With r²SCAN, we obtain for Ca₂Mg(BO₃)₂ (space group R3̄m) a theoretical minimum direct energy gap of 4.74 eV. Calculations on Zr₇N (space group R3̄) with GGA-PBEsol yield an E_f of -0.45 eV atom⁻¹. Calculations on PbZrSe3 (space group Pnma) with r²SCAN yield an E_f of -1.15 eV atom⁻¹. With r2SCAN+rVV10, we obtain for Ba₂NF (space group R3̄m) a maximum Brillouin figure of merit n⁷p²/(ρv) of 944 10⁻⁹ m² s/kg, a pressure dependence of the mean index of refraction d⟨n⟩/dP of 10.08 10⁻³ per GPa, a maximum stress-optic constant C of 34.46 per TPa and a largest longitudinal-mode acousto-optic figure of merit of 36.63 10⁻¹⁵ s³/kg. With HSE06+D3, we obtain for C₄H₂N₂S₂ (space group P1̄) a theoretical minimum direct energy gap of 4.38 eV, a theoretical density of 1.76 g/cm³ and a formation energy with respect to competing phases of 305 meV/atom. Calculations on NaMgSn (space group P63/mmc) with r2SCAN+rVV10 yield an optical transmission window width above the lowest-energy plasmon of 0.00 eV, a width of the hyperbolic energy window of 0.00 eV, a CIE 1976 a,b chroma of 9, a CIE 1976 lightness (L*) of 75, a CIELAB a* of 4 and a CIELAB b* of -8. With HSE, we obtain for YCu₂ScTe₄ (space group P2/m) a V/N of 28.3 Å3/atom. With r²SCAN, we obtain for Lu₂BiThO₄ (space group P4/mmm) an E_f of -3.33 eV atom⁻¹. Calculations on Pb₃BeF₈ (space group R3) with r2SCAN+rVV10 yield an E_f of -2.74 eV atom⁻¹. With HSE, we obtain for Na₂Te₃ (space group Immm) a theoretical band gap of 0.48 eV. With r²SCAN, we obtain for Tl₅TaO₅ (space group Cmc2₁) a V/N of 20.3 Å3/atom. Calculations on SrCaCu₄O₄ (space group I4̄m2) with r²SCAN yield a hole effective mass in the heaviest direction of 6.61 m_0, an energy separation between the highest and second-highest valence bands at the VBM k-point of 0.00 eV, a smallest splitting between the lowest and next conduction bands near the conduction band minimum of 0.26 eV and a minimum VB1–VB2 splitting over states near the VBM of 0.00 eV. With an independent-particle absorption spectrum (r2SCAN, shifted to HSE06's gap), we obtain for NaZn3GaO5 (space group P1) (gap: HSE06, wavelength: 589, thickness: 500) an Abbe coefficient of 16.8. Calculations on RhTe (space group Fm-3m) with r2SCAN, from the optical spectrum yield an intraband plasma frequency of 8.19 eV. With r²SCAN, we obtain for hexagonal sodium bismuthide (space group P6₃/mmc) a net magnetic moment μ of 0.00 μ_B/atom. Calculations on LaRu₄P₁₂ (space group Im3̄) with GGA-PBEsol yield a direction-averaged CLTE (PBEsol, full QHA, T = 300 K) of 6.4 ×10⁻⁶ K⁻¹ and a PBEsol percentage of the other modes' thermal expansion cancelled at room temperature by phonons that stiffen on expansion of 0.0 %.